DFT results

- 4H-SiC (P63mc) with Mg on 1.56% of the C sites (7.6×10²⁰ cm⁻³), periodic array of neutral dopants, site beside 4 Si (hexagonal), at the undoped r2SCAN lattice, site symmetry m, no spin-orbit coupling: r2SCAN (remark: not checked against measurements; another form is close in energy, and other methods may prefer it) share of the conduction band edge on Mg 0.9 %, spin splitting of the conduction band edge (minority minus majority) 0.050 eV